DFT results

monoclinic hafnium(IV) oxide, indium dopant on a hafnium site neighboring a sulfur dopant on an oxygen site (In$_\text{Hf}$–S$_\text{O}$), ground-state configuration in each charge state | DD-r2SCAN (remark: not checked against measurements) | algebraically smallest eigenvalue of P$_{ij}$, the elastic dipole tensor, in the +3 charge state with E$_F$ at the valence-band edge (positive if the crystal expands) 8.5 eV | intermediate principal component of the defect elastic dipole in charge state +3, Fermi energy at the valence-band maximum, positive for a defect that expands the host 19.5 eV | largest eigenvalue of the defect force-dipole tensor at charge +3, with the Fermi level at the valence band edge (positive when the defect expands the lattice) 29.9 eV
alpha-aluminum(III) oxide, germanium dopant on an aluminum site neighboring an yttrium dopant on an aluminum site (Ge$_\text{Al}$–Y$_\text{Al}$), ground-state configuration in each charge state | DFT (r2SCAN) (remark: not checked against measurements) | algebraically smallest eigenvalue of P$_{ij}$, the elastic dipole tensor, in the -1 charge state with E$_F$ at the valence-band edge (positive if the crystal expands) 18.7 eV | intermediate principal component of the defect elastic dipole in charge state -1, Fermi energy at the valence-band maximum, positive for a defect that expands the host 49.0 eV | largest eigenvalue of the defect force-dipole tensor at charge -1, with the Fermi level at the valence band edge (positive when the defect expands the lattice) 51.2 eV